Simulation summary

r²SCAN+SOC predicts that Ba2GeS2Te2 (P21/m) (remark: The undoped crystal's own electrons and holes change the coefficient by 10 μV/K or more up to 10¹⁸ per cm³ at 900 K, and the second set's often at heavier doping and lower temperature too. Those values hang on the gap, and on giving electrons and holes the same relaxation time. r2SCAN usually makes a gap too narrow. HSE06 gives these bands a gap of 1.49 eV) has an intrinsic conductivity normalised by the scattering time τ along the axis of highest σ at 600 K of 0.00020 ×10¹⁸ per Ω m s, an intrinsic conductivity normalised by the scattering time τ along the axis of highest σ at 900 K of 0.012 ×10¹⁸ per Ω m s, an undoped electrical conductivity over relaxation time along the second principal axis at 600 K of 0.00013 ×10¹⁸ per Ω m s, an undoped electrical conductivity over relaxation time along the second principal axis at 900 K of 0.0074 ×10¹⁸ per Ω m s, a smallest eigenvalue of the σ/τ tensor at zero doping and 600 K of 4.7e-05 ×10¹⁸ per Ω m s and a smallest eigenvalue of the σ/τ tensor at zero doping and 900 K of 0.0025 ×10¹⁸ per Ω m s.